Relaxed structures from a DFT study of these cases:
- H2O adsorbed on a full inhibitor layer of butanoic acid (bound by nPrCOOH + NH2* → C4H7O2* + NH3; 4.3 per nm²) on amorphous Si3N4 with 4.3 NH2 and 4.3 NH per nm²
- the reaction C4H7O2* + H2O → nPrCOOH + OH* at a full inhibitor layer of butanoic acid (bound by nPrCOOH + NH2* → C4H7O2* + NH3; 4.3 per nm²) on amorphous Si3N4 with 4.3 NH2 and 4.3 NH per nm²

They can include metastable forms and reference structures, such as a clean host or a free molecule. Learned potentials proposed many of the starting structures, and made any amorphous part.

A slab (C20H55N41O11Si31), relaxed in r2SCAN+rVV10 with the first 39 atoms held:
158
Lattice="10.7284 0 0 0.5929 10.8538 0 0 0 30" pbc="T T F"
H 2.188 4.547 6
H 5.754 2.33 6.18
H 10.494 4.261 6.169
H 3.997 7.335 6.398
H 6.981 8.052 6.417
H 3.483 2.948 6.589
H 6.258 10.457 6.727
H 5.228 4.859 6.786
Si 1.007 4.577 6.898
H 1.956 8.568 7.009
H 10.335 1.802 7.178
N 3.734 6.919 7.282
Si 5.192 1.868 7.478
N 3.711 2.662 7.536
N 8.811 6.255 7.483
H 2.967 10.382 7.474
N 5.474 0.144 7.553
H 8.732 0.884 7.606
H 11.187 8.916 7.608
N 0.959 6.191 7.706
Si 7.428 7.49 7.714
N 8.138 0.096 7.828
Si 4.791 5.75 7.882
Si 2.231 7.385 7.867
N 10.335 8.554 8.019
N 1.193 3.546 8.275
Si 10.277 6.88 8.401
N 3.258 10.443 8.433
Si 10.619 2.415 8.501
N 6.178 6.616 8.522
Si 6.697 0.455 8.707
N 6.376 2.136 8.839
Si 2.889 3.427 8.774
Si 9.291 9.658 8.783
Si 8.696 4.95 8.914
N 7.897 8.588 8.904
N 9.094 3.269 8.985
N 3.942 4.813 9.137
N 2.371 7.853 9.543
Si 2.274 0.798 9.615
N 0.553 1.148 9.561
Si 3.477 9.261 9.638
Si 7.489 3.04 9.841
N 9.814 5.946 9.783
N 7.268 4.747 9.876
N 3.091 2.267 9.996
N 4.971 8.639 10.011
Si 6.623 8.933 10.023
Si 6.412 6.202 10.216
N 7.104 10.54 10.333
N 9.648 10.543 10.292
Si 3.926 5.077 10.831
N 3.425 10.565 10.812
Si 10.528 0.264 10.879
Si 1.976 7.058 11.103
N 6.982 7.618 11.105
N 4.998 6.28 11.227
N 2.292 5.322 11.281
N 7.767 2.51 11.489
Si 10.02 5.753 11.452
Si 8.431 10.322 11.488
Si 3.67 2.452 11.617
N 4.66 3.794 11.648
Si 4.731 7.935 11.635
N 0.969 9.685 11.6
N 0.392 7.04 11.749
N 10.485 4.114 11.892
N 3.044 7.991 12.134
N 4.748 1.26 12.193
N 10.476 1.357 12.256
Si 9.411 2.751 12.283
N 8.985 8.85 12.28
Si 4.384 10.703 12.267
Si 1.436 4.233 12.353
N 8.671 6.017 12.438
Si 10.647 8.561 12.398
Si 6.449 1.709 12.525
Si 7.947 7.522 12.481
N 2.213 2.695 12.557
H 4.906 4.112 12.583
N 5.254 9.276 12.619
Si 2.148 9.353 12.828
N 7.34 0.316 12.858
Si 1.279 1.38 13.174
H 8.628 5.473 13.308
N 2.934 10.832 13.308
H 5.757 9.212 13.492
H 7.679 0.042 13.781
O 6.277 2.71 13.864
O 9.073 2.777 13.93
O 1.322 4.896 13.903
O 7.08 7.585 13.92
N 0.856 8.793 13.861
O 3.526 5.204 14.205
H 0.942 8.043 14.532
C 2.395 5.229 14.637
O 0.782 1.641 14.739
H 9.566 0.596 14.838
O 8.472 4.751 14.828
C 8.818 3.597 14.95
H 10.149 9.935 14.911
C 5.773 2.19 15.019
C 7.753 7.605 15.1
O 5.559 1.009 15.157
O 8.953 7.726 15.157
H 3.429 7.863 15.189
O 9.636 10.715 15.187
C 1.65 1.563 15.797
H 4.572 3.707 15.77
H 6.274 4.027 15.95
O 2.527 2.371 15.951
C 2.026 5.594 16.05
H 1.054 6.098 16.045
H 5.867 7.856 16.022
H 1.939 10.384 16.022
C 5.521 3.241 16.054
C 3.158 7.842 16.249
H 9.988 2.491 16.292
C 8.997 2.95 16.29
H 6.667 6.328 16.307
C 6.833 7.412 16.267
H 8.304 2.102 16.359
H 2.188 8.33 16.366
H 1.867 4.632 16.551
H 4.061 5.925 16.636
C 1.343 0.4 16.687
C 3.092 6.413 16.764
H 3.89 8.439 16.795
H 8.048 9.872 16.834
H 0.3 0.488 17.015
H 9.508 4.771 17.292
H 3.327 0.227 17.458
H 4.719 1.866 17.471
C 5.443 2.681 17.465
C 8.848 3.914 17.455
H 7.834 4.32 17.472
H 6.405 9.879 17.468
C 7.382 7.943 17.582
C 7.407 9.467 17.618
H 6.407 2.238 17.738
H 8.388 7.543 17.732
H 2.876 6.415 17.836
C 2.305 0.229 17.851
H 4.039 4.113 18.272
H 2.73 10.096 18.29
H 6.76 7.556 18.396
H 2.294 2.295 18.512
C 5.043 3.738 18.483
H 5.723 4.595 18.467
H 7.778 9.831 18.579
H 10.204 2.897 18.805
C 9.168 3.244 18.783
C 2.154 1.296 18.927
H 8.526 2.376 18.955
H 1.161 1.249 19.382
H 5.042 3.334 19.497
H 9.03 3.933 19.618
H 2.89 1.161 19.722

A slab (C20H55N41O11Si31), relaxed in r2SCAN+rVV10 with the first 39 atoms held:
158
Lattice="10.7284 0 0 0.5929 10.8538 0 0 0 30" pbc="T T F"
H 2.188 4.547 6
H 5.754 2.33 6.18
H 10.494 4.261 6.169
H 3.997 7.335 6.398
H 6.981 8.052 6.417
H 3.483 2.948 6.589
H 6.258 10.457 6.727
H 5.228 4.859 6.786
Si 1.007 4.577 6.898
H 1.956 8.568 7.009
H 10.335 1.802 7.178
N 3.734 6.919 7.282
Si 5.192 1.868 7.478
N 3.711 2.662 7.536
N 8.811 6.255 7.483
H 2.967 10.382 7.474
N 5.474 0.144 7.553
H 8.732 0.884 7.606
H 11.187 8.916 7.608
N 0.959 6.191 7.706
Si 7.428 7.49 7.714
N 8.138 0.096 7.828
Si 4.791 5.75 7.882
Si 2.231 7.385 7.867
N 10.335 8.554 8.019
N 1.193 3.546 8.275
Si 10.277 6.88 8.401
N 3.258 10.443 8.433
Si 10.619 2.415 8.501
N 6.178 6.616 8.522
Si 6.697 0.455 8.707
N 6.376 2.136 8.839
Si 2.889 3.427 8.774
Si 9.291 9.658 8.783
Si 8.696 4.95 8.914
N 7.897 8.588 8.904
N 9.094 3.269 8.985
N 3.942 4.813 9.137
N 2.371 7.853 9.543
Si 2.273 0.802 9.611
N 0.552 1.148 9.557
Si 3.474 9.264 9.639
Si 7.491 3.036 9.839
N 9.808 5.948 9.788
N 7.269 4.743 9.882
N 3.094 2.267 9.994
N 4.973 8.649 10.027
Si 6.63 8.925 10.026
Si 6.409 6.196 10.213
N 7.105 10.535 10.334
N 9.647 10.549 10.295
Si 3.921 5.081 10.832
N 3.422 10.571 10.807
Si 10.531 0.269 10.88
Si 1.965 7.063 11.108
N 7.006 7.596 11.08
N 4.995 6.286 11.226
N 2.287 5.327 11.283
N 7.773 2.492 11.483
Si 10.018 5.765 11.46
Si 8.433 10.338 11.492
Si 3.671 2.451 11.617
N 4.659 3.796 11.644
Si 4.706 7.936 11.634
N 0.971 9.687 11.59
N 11.11 7.056 11.748
N 10.487 4.128 11.904
N 3.034 7.992 12.143
N 4.752 1.259 12.196
N 10.485 1.368 12.251
Si 9.419 2.753 12.283
N 8.964 8.857 12.29
Si 4.382 10.703 12.256
Si 1.443 4.233 12.36
Si 10.637 8.583 12.407
Si 6.455 1.718 12.53
N 8.681 6.035 12.479
Si 7.925 7.529 12.479
N 2.213 2.689 12.551
H 4.894 4.114 12.582
N 5.274 9.274 12.616
Si 2.132 9.355 12.839
N 7.401 0.363 12.878
Si 1.279 1.375 13.18
N 2.942 10.824 13.307
H 8.72 5.52 13.363
H 5.48 9.153 13.599
H 7.944 10.685 13.74
O 6.261 2.745 13.853
O 9.027 2.825 13.912
O 1.37 4.862 13.928
O 7.028 7.52 13.905
N 0.843 8.814 13.855
O 3.585 5.143 14.168
H 0.871 8.123 14.595
C 2.473 5.117 14.653
O 0.799 1.624 14.751
O 8.926 4.818 14.937
C 5.827 2.198 15.017
C 8.985 3.6 14.979
C 7.383 8.032 15.099
O 5.676 1.005 15.153
H 3.26 7.708 15.162
O 8.153 8.961 15.216
H 9.78 6.409 15.738
C 1.696 1.455 15.766
H 4.638 3.716 15.794
O 2.672 2.149 15.873
H 9.701 7.935 15.915
H 6.342 3.999 16.008
H 5.658 7.295 16.045
H 1.823 10.306 16.034
C 5.573 3.222 16.078
C 2.184 5.332 16.112
H 7.048 6.257 16.134
O 10.262 7.169 16.097
H 8.185 2.108 16.243
H 9.908 2.222 16.237
H 1.165 5.695 16.228
C 6.735 7.303 16.237
C 3.056 7.69 16.238
C 9.006 2.836 16.267
H 2.046 8.068 16.402
H 2.232 4.331 16.557
H 4.188 5.891 16.642
C 1.315 0.332 16.682
H 3.753 8.376 16.721
C 3.174 6.274 16.782
H 0.295 0.506 17.045
H 6.704 9.948 17.119
H 3.306 0.075 17.396
H 4.717 1.835 17.448
H 9.755 4.466 17.441
C 5.475 2.619 17.469
C 8.967 3.71 17.509
H 8.024 4.264 17.542
C 7.075 7.859 17.613
H 6.419 2.126 17.721
H 8.162 7.915 17.709
C 2.299 0.115 17.82
H 2.983 6.274 17.859
H 5.362 9.147 17.941
C 6.45 9.221 17.893
H 4.14 4.085 18.339
H 2.697 9.99 18.267
H 6.736 7.137 18.363
H 2.369 2.185 18.468
C 5.127 3.655 18.527
H 5.846 4.48 18.539
H 10.113 2.395 18.79
C 9.141 2.893 18.781
C 2.228 1.19 18.896
H 8.374 2.12 18.871
H 6.791 9.616 18.852
H 1.261 1.171 19.404
H 5.112 3.213 19.525
H 3.001 1.043 19.653
H 9.085 3.524 19.669

A slab (C20H53N41O10Si31), relaxed in r2SCAN+rVV10 with the first 39 atoms held:
155
Lattice="10.7284 0 0 0.5929 10.8538 0 0 0 30" pbc="T T F"
H 2.188 4.547 6
H 5.754 2.33 6.18
H 10.494 4.261 6.169
H 3.997 7.335 6.398
H 6.981 8.052 6.417
H 3.483 2.948 6.589
H 6.258 10.457 6.727
H 5.228 4.859 6.786
Si 1.007 4.577 6.898
H 1.956 8.568 7.009
H 10.335 1.802 7.178
N 3.734 6.919 7.282
Si 5.192 1.868 7.478
N 3.711 2.662 7.536
N 8.811 6.255 7.483
H 2.967 10.382 7.474
N 5.474 0.144 7.553
H 8.732 0.884 7.606
H 11.187 8.916 7.608
N 0.959 6.191 7.706
Si 7.428 7.49 7.714
N 8.138 0.096 7.828
Si 4.791 5.75 7.882
Si 2.231 7.385 7.867
N 10.335 8.554 8.019
N 1.193 3.546 8.275
Si 10.277 6.88 8.401
N 3.258 10.443 8.433
Si 10.619 2.415 8.501
N 6.178 6.616 8.522
Si 6.697 0.455 8.707
N 6.376 2.136 8.839
Si 2.889 3.427 8.774
Si 9.291 9.658 8.783
Si 8.696 4.95 8.914
N 7.897 8.588 8.904
N 9.094 3.269 8.985
N 3.942 4.813 9.137
N 2.371 7.853 9.543
Si 2.274 0.801 9.612
N 0.554 1.146 9.555
Si 3.476 9.263 9.638
Si 7.49 3.038 9.834
N 9.809 5.95 9.788
N 7.267 4.743 9.876
N 3.093 2.267 9.996
N 4.974 8.645 10.02
Si 6.63 8.926 10.029
Si 6.413 6.198 10.217
N 7.105 10.536 10.333
N 9.649 10.553 10.292
Si 3.92 5.084 10.83
N 3.425 10.568 10.809
Si 10.535 0.265 10.879
Si 1.959 7.067 11.109
N 7.002 7.603 11.096
N 4.996 6.286 11.227
N 2.286 5.33 11.278
N 7.769 2.49 11.474
Si 10.011 5.759 11.46
Si 8.436 10.338 11.485
Si 3.668 2.455 11.619
N 4.658 3.798 11.643
Si 4.709 7.937 11.63
N 0.97 9.682 11.593
N 11.104 7.053 11.76
N 10.485 4.119 11.891
N 3.035 7.993 12.139
N 4.749 1.263 12.199
N 10.488 1.364 12.246
Si 9.416 2.749 12.281
Si 1.435 4.236 12.349
N 8.969 8.866 12.29
Si 4.383 10.705 12.261
Si 10.638 8.581 12.423
Si 6.452 1.729 12.514
N 8.655 6.005 12.454
Si 7.946 7.52 12.483
N 2.213 2.699 12.557
H 4.893 4.119 12.581
N 5.269 9.275 12.613
Si 2.14 9.361 12.835
N 7.395 0.372 12.869
Si 1.275 1.384 13.182
N 2.941 10.836 13.31
H 8.697 5.516 13.358
H 5.583 9.143 13.566
H 7.907 10.712 13.734
O 6.256 2.747 13.846
O 9.037 2.797 13.902
O 1.337 4.912 13.897
N 0.854 8.831 13.862
O 7.12 7.654 13.956
O 3.551 5.176 14.156
C 2.426 5.245 14.603
H 0.886 8.145 14.601
O 0.793 1.679 14.74
O 8.628 4.762 14.916
C 5.817 2.218 15.012
C 8.85 3.572 14.964
O 9.092 7.673 15.03
H 3.663 7.765 14.984
C 7.89 7.792 15.062
O 5.693 1.021 15.175
H 4.565 3.709 15.728
C 1.635 1.575 15.805
O 2.504 2.383 16.012
C 5.514 3.259 16.041
H 6.255 4.061 15.958
C 2.096 5.678 16.005
H 1.146 6.224 15.994
C 3.391 7.851 16.039
H 6.354 8.882 16.022
H 1.828 10.397 15.963
H 2.465 8.425 16.109
H 9.841 2.213 16.208
H 8.12 2.067 16.254
C 8.928 2.808 16.253
C 7.091 8.118 16.29
H 9.229 9.933 16.326
H 1.902 4.745 16.547
H 6.517 7.217 16.537
H 4.167 8.425 16.545
H 4.146 5.91 16.579
C 1.316 0.384 16.658
C 3.214 6.475 16.663
H 0.298 0.517 17.049
H 7.793 10.698 17.024
C 8.574 9.953 17.201
H 3.322 0.121 17.346
H 4.682 1.883 17.44
C 5.405 2.699 17.449
H 9.644 4.478 17.382
C 8.893 3.69 17.49
H 7.93 4.203 17.549
C 7.957 8.581 17.454
H 8.742 7.841 17.628
H 6.364 2.262 17.747
H 2.997 6.573 17.73
C 2.315 0.12 17.775
H 9.17 10.282 18.056
H 3.979 4.128 18.221
H 2.733 9.965 18.158
H 7.339 8.613 18.355
C 4.979 3.755 18.456
H 5.659 4.613 18.453
H 2.379 2.14 18.562
H 10.135 2.424 18.733
C 9.147 2.89 18.759
C 2.229 1.121 18.92
H 8.411 2.091 18.881
H 1.251 1.07 19.407
H 4.955 3.351 19.47
H 9.103 3.523 19.647
H 2.986 0.917 19.68

A slab (C20H53N41O10Si31), relaxed in r2SCAN+rVV10 with the first 39 atoms held:
155
Lattice="10.7284 0 0 0.5929 10.8538 0 0 0 30" pbc="T T F"
H 2.188 4.547 6
H 5.754 2.33 6.18
H 10.494 4.261 6.169
H 3.997 7.335 6.398
H 6.981 8.052 6.417
H 3.483 2.948 6.589
H 6.258 10.457 6.727
H 5.228 4.859 6.786
Si 1.007 4.577 6.898
H 1.956 8.568 7.009
H 10.335 1.802 7.178
N 3.734 6.919 7.282
Si 5.192 1.868 7.478
N 3.711 2.662 7.536
N 8.811 6.255 7.483
H 2.967 10.382 7.474
N 5.474 0.144 7.553
H 8.732 0.884 7.606
H 11.187 8.916 7.608
N 0.959 6.191 7.706
Si 7.428 7.49 7.714
N 8.138 0.096 7.828
Si 4.791 5.75 7.882
Si 2.231 7.385 7.867
N 10.335 8.554 8.019
N 1.193 3.546 8.275
Si 10.277 6.88 8.401
N 3.258 10.443 8.433
Si 10.619 2.415 8.501
N 6.178 6.616 8.522
Si 6.697 0.455 8.707
N 6.376 2.136 8.839
Si 2.889 3.427 8.774
Si 9.291 9.658 8.783
Si 8.696 4.95 8.914
N 7.897 8.588 8.904
N 9.094 3.269 8.985
N 3.942 4.813 9.137
N 2.371 7.853 9.543
Si 2.274 0.8 9.612
N 0.554 1.146 9.555
Si 3.476 9.263 9.638
Si 7.491 3.038 9.833
N 9.808 5.95 9.789
N 7.267 4.743 9.877
N 3.093 2.267 9.995
N 4.975 8.645 10.02
Si 6.631 8.925 10.03
Si 6.413 6.198 10.217
N 7.105 10.536 10.333
N 9.649 10.553 10.292
Si 3.92 5.085 10.829
N 3.425 10.568 10.809
Si 10.535 0.264 10.879
Si 1.958 7.067 11.109
N 7.005 7.601 11.096
N 4.996 6.286 11.227
N 2.285 5.331 11.277
N 7.77 2.488 11.472
Si 10.01 5.76 11.461
Si 8.435 10.339 11.487
Si 3.668 2.456 11.618
N 4.658 3.799 11.642
Si 4.708 7.938 11.631
N 0.971 9.682 11.592
N 11.103 7.054 11.761
N 10.485 4.119 11.891
N 3.035 7.993 12.14
N 4.75 1.264 12.2
N 10.489 1.364 12.246
Si 9.417 2.748 12.279
Si 1.435 4.237 12.348
N 8.968 8.867 12.292
Si 4.383 10.706 12.261
Si 10.637 8.582 12.422
Si 6.452 1.732 12.513
N 8.657 6.005 12.462
Si 7.946 7.52 12.486
N 2.213 2.7 12.555
H 4.892 4.12 12.579
N 5.269 9.275 12.612
Si 2.14 9.362 12.835
N 7.392 0.373 12.87
Si 1.276 1.385 13.18
N 2.942 10.837 13.31
H 8.722 5.526 13.37
H 5.583 9.144 13.565
H 7.904 10.716 13.736
O 6.258 2.76 13.838
O 9.03 2.791 13.898
O 1.336 4.912 13.896
N 0.853 8.834 13.861
O 7.118 7.657 13.957
O 3.549 5.185 14.155
C 2.423 5.25 14.601
H 0.882 8.153 14.604
O 0.799 1.685 14.739
O 8.722 4.762 14.935
C 5.821 2.242 15.008
C 8.886 3.562 14.969
O 9.086 7.688 15.036
H 3.624 7.786 14.98
C 7.884 7.807 15.064
O 5.689 1.047 15.178
H 4.588 3.752 15.718
C 1.655 1.593 15.796
H 6.283 4.084 15.945
O 2.52 2.408 15.987
C 5.532 3.292 16.032
C 2.091 5.682 16.003
H 1.137 6.219 15.993
C 3.365 7.866 16.039
H 6.342 8.903 16.008
H 1.867 10.412 15.968
H 2.436 8.434 16.123
H 8.092 2.078 16.245
H 9.816 2.138 16.191
C 8.935 2.779 16.248
C 7.082 8.145 16.287
H 9.216 9.964 16.305
H 1.907 4.747 16.546
H 6.51 7.245 16.543
H 4.143 8.446 16.536
H 4.14 5.932 16.572
C 1.357 0.403 16.658
C 3.203 6.487 16.66
H 7.779 10.736 16.992
H 0.345 0.53 17.064
C 8.56 9.994 17.179
H 3.377 0.176 17.314
H 4.697 1.925 17.437
C 5.421 2.739 17.443
H 9.746 4.386 17.404
C 7.943 8.624 17.447
C 8.946 3.645 17.496
H 8.016 4.216 17.554
H 8.728 7.886 17.634
H 6.379 2.302 17.743
H 2.988 6.581 17.729
C 2.377 0.155 17.759
H 9.154 10.332 18.031
H 2.822 9.995 18.142
H 3.996 4.17 18.215
H 7.322 8.669 18.346
C 4.997 3.8 18.447
H 5.675 4.658 18.438
H 2.393 2.176 18.547
H 10.102 2.298 18.738
C 9.141 2.817 18.758
C 2.288 1.152 18.907
H 8.361 2.058 18.862
H 1.326 1.067 19.42
H 4.978 3.4 19.463
H 3.072 0.974 19.646
H 9.12 3.441 19.653

A slab (C16H47N41O9Si31), relaxed in r2SCAN+rVV10 with the first 39 atoms held:
144
Lattice="10.7284 0 0 0.5929 10.8538 0 0 0 30" pbc="T T F"
H 2.188 4.547 6
H 5.754 2.33 6.18
H 10.494 4.261 6.169
H 3.997 7.335 6.398
H 6.981 8.052 6.417
H 3.483 2.948 6.589
H 6.258 10.457 6.727
H 5.228 4.859 6.786
Si 1.007 4.577 6.898
H 1.956 8.568 7.009
H 10.335 1.802 7.178
N 3.734 6.919 7.282
Si 5.192 1.868 7.478
N 3.711 2.662 7.536
N 8.811 6.255 7.483
H 2.967 10.382 7.474
N 5.474 0.144 7.553
H 8.732 0.884 7.606
H 11.187 8.916 7.608
N 0.959 6.191 7.706
Si 7.428 7.49 7.714
N 8.138 0.096 7.828
Si 4.791 5.75 7.882
Si 2.231 7.385 7.867
N 10.335 8.554 8.019
N 1.193 3.546 8.275
Si 10.277 6.88 8.401
N 3.258 10.443 8.433
Si 10.619 2.415 8.501
N 6.178 6.616 8.522
Si 6.697 0.455 8.707
N 6.376 2.136 8.839
Si 2.889 3.427 8.774
Si 9.291 9.658 8.783
Si 8.696 4.95 8.914
N 7.897 8.588 8.904
N 9.094 3.269 8.985
N 3.942 4.813 9.137
N 2.371 7.853 9.543
Si 2.271 0.8 9.613
N 0.552 1.145 9.554
Si 3.477 9.263 9.638
Si 7.491 3.037 9.832
N 9.807 5.95 9.788
N 7.267 4.742 9.878
N 3.087 2.27 9.999
N 4.974 8.646 10.026
Si 6.632 8.922 10.031
Si 6.413 6.197 10.215
N 7.106 10.534 10.333
N 9.651 10.548 10.295
Si 3.919 5.088 10.829
N 3.422 10.568 10.809
Si 10.537 0.265 10.885
Si 1.957 7.072 11.109
N 7.014 7.595 11.089
N 4.996 6.288 11.228
N 2.286 5.334 11.278
N 7.768 2.486 11.47
Si 10.015 5.758 11.459
Si 8.436 10.334 11.487
Si 3.661 2.457 11.621
N 4.651 3.801 11.647
Si 4.703 7.938 11.636
N 0.969 9.679 11.593
N 11.102 7.056 11.754
N 10.486 4.115 11.881
N 3.032 7.994 12.145
N 4.746 1.263 12.189
N 10.496 1.366 12.248
Si 9.421 2.743 12.275
Si 1.433 4.237 12.344
N 8.96 8.863 12.302
Si 4.38 10.703 12.26
Si 10.632 8.581 12.422
Si 6.45 1.722 12.502
N 8.673 6.008 12.472
Si 7.941 7.514 12.487
N 2.216 2.707 12.571
H 4.897 4.124 12.58
N 5.275 9.274 12.614
Si 2.133 9.364 12.841
N 7.394 0.37 12.869
Si 1.276 1.386 13.218
N 2.946 10.831 13.315
H 8.7 5.501 13.364
H 5.554 9.143 13.578
H 7.898 10.701 13.727
O 6.244 2.734 13.845
O 9.03 2.795 13.888
O 1.307 4.942 13.881
O 7.066 7.564 13.932
N 0.841 8.836 13.859
O 3.502 5.269 14.23
C 2.353 5.323 14.617
H 0.862 8.193 14.633
O 0.844 1.715 14.768
C 5.741 2.188 14.971
C 8.827 3.528 14.974
O 8.607 4.721 14.963
O 5.588 0.993 15.109
C 7.761 7.578 15.095
O 8.962 7.701 15.132
H 3.482 7.956 15.152
H 1.413 1.238 15.38
H 4.493 3.72 15.658
H 0.989 6.299 15.932
C 5.397 3.209 16.012
H 6.171 3.984 16.004
C 1.941 5.764 16
H 5.881 7.779 16.057
H 8.107 1.943 16.172
H 9.829 2.146 16.175
C 8.892 2.708 16.229
C 3.18 7.975 16.203
C 6.876 7.397 16.292
H 2.251 8.545 16.28
H 6.772 6.31 16.403
H 1.705 4.834 16.534
H 3.959 6.025 16.669
C 3.009 6.56 16.74
H 8.206 9.852 16.675
H 3.942 8.523 16.761
H 6.539 9.979 17.229
H 4.453 1.806 17.328
C 5.2 2.601 17.391
C 8.795 3.525 17.506
H 9.536 4.328 17.47
C 7.515 9.545 17.463
H 7.823 4.023 17.555
C 7.44 8.026 17.558
H 6.128 2.109 17.701
H 8.433 7.612 17.747
H 2.746 6.599 17.801
H 3.814 4.07 18.183
C 4.786 3.636 18.427
H 6.806 7.734 18.401
H 7.862 9.984 18.4
H 5.507 4.457 18.482
H 10 2.213 18.741
C 9.005 2.665 18.744
H 8.277 1.852 18.79
H 4.712 3.191 19.421
H 8.908 3.253 19.658
